Computed values

We ran r2SCAN on r2SCAN+rVV10 geometries on a C atom (in C6H15O3Si; bonded to 3 H and C; one of 3 alike) of the adsorbed product of the step Si-H* + Si(OEt)4 → Si-Si(OEt)3* + EtOH on Si(100)-(2×1) with two H atoms per dimer, one at each end (surface concentration Γ = 0.85 nm⁻²) (remark: the product may have lower forms) and found that its ground-state partial charge on C from Bader analysis is 0.01 e, its Bader atomic charge q(C) in the core-hole final state, hole charge counted is -1.09 e, its adsorbate Bader electron gain in the core-hole state (overstates charge transfer) is 0.34 and its full span of initial-state C 1s XPS shifts within the set of like atoms (highest − lowest) is 0.10 eV.
When a C atom (in C3H9Si; bonded to 3 H and Si; one of 3 alike) of the adsorbed product of the step SiMe3(NMe2) → SiMe3* + NMe2* on Ru(0001) surface with a 1/4 ML p(2×2) oxygen adlayer in hcp hollow sites (surface concentration Γ = 0.99 nm⁻²) is calculated with r2SCAN on r2SCAN+rVV10 geometries (remark: the product may have lower forms; the hole is probably overscreened in this small cell), the Bader atomic charge q(C) in the core-hole final state, hole charge counted is -1.42 e and the adsorbate Bader electron gain in the core-hole state (overstates charge transfer) is 0.34.